Task: estimate the BEEF-vdW result for Fe13In2Ga (space group Amm2, no. 38) (remark: doubtful: it includes the strain energy of another functional's geometry).
Answer: ΔH_mix relative to Fe13Ga3 (Amm2) and Fe13In3 (Amm2) 14.93 meV per atom